- Li-Zr co-doped wurtzite GaN with 2.08% Li and 4.17% Zr on the cation sites, no applied stress, one quasirandom Ga<sub>45</sub>Zr<sub>2</sub>LiN<sub>48</sub> supercell, single-domain homogeneous reversal by way of the h-BN-type structure: GGA-PBEsol (remark: not checked against measurements) polarization switching barrier 390.1 meV per formula unit, energy of the switched state relative to the initial state, with the dopant sites unchanged -1.1 meV per formula unit, c-axis spontaneous polarization, half the polarization change on switching 131.1 μC/cm2
- wurtzite Al<sub>0.83</sub>Sc<sub>0.17</sub>N alloyed with Gd at 12.5% of the cation sites, no applied stress, one quasirandom Al<sub>34</sub>Sc<sub>8</sub>Gd<sub>6</sub>N<sub>48</sub> supercell, lowest-energy route found for polarity inversion of 48 f.u., path unconstrained: HSE06 on r²SCAN+rVV10 geometries (remark: not checked against measurements) polarization switching barrier 36.9 meV per formula unit